Calculated properties

CHOH(ads) → CH(ads) + OH(ads) on Mo(321) was studied in optB88-vdW//rev-vdW-DF2 (remark: the same calculation in rev-vdW-DF2 missed its lab check), where its barrier height from the adsorbed reactant to the transition state equals 0.24 eV. the reaction Ru(C2H5)Cp(CO)2* → RuCp(CO)2* + C2H5* on Ru(0001) precovered with 1.9 (Cp) per nm² (1.59 nm² of surface per periodic cell) was studied in rev-vdW-DF2 (remark: this method missed its lab check on clean surfaces' barriers), where its barrier height from the adsorbed reactant to the transition state equals 0.70 eV, its E$_a$,app (from the gas-phase reactant) equals -2.10 eV and its transition-state destabilisation relative to the clean surface, both energies referenced to the gas (positive = less stable) equals 0.27 eV. Within optB88-vdW//rev-vdW-DF2, COOH(ads) → CO(ads) + OH(ads) on Ir(211) (remark: the same calculation in rev-vdW-DF2 missed its lab check) is found to have a barrier height from the adsorbed reactant to the transition state of 0.40 eV. *CHCO → *CHC + *O over Rh(211) was studied in r²SCAN+rVV10//rev-vdW-DF2 (remark: the same calculation in rev-vdW-DF2 missed its lab check; the slab's lower magnetic state isn't used), where its barrier height from the adsorbed reactant to the transition state equals 1.48 eV.